First-principles data

r2SCAN predicts that a neutral Ag vacancy in epsilon-Ag3Sn (Pmmn) (site 2a at 0.25 0.25 0.17, Ag-rich) has an unrelaxed formation energy E_f of 0.50 eV and a change in net magnetisation of 0.0 μ_B.
HSE06 gives the O_C-S_C complex in diamond (C) (remark: O_C–S_C(-1) has rearranged away from the named sites; O_C–S_C(-2) has rearranged away from the named sites) a (1−/2−) charge transition level above the VBM of 5.18 eV and a (1−/2−) charge transition level below the CBM of 0.13 eV.